First-principles data

FeB-type HfSi (010) surface, 7.5 Å thick film
functional: rev-vdW-DF2
work function: 3.82 eV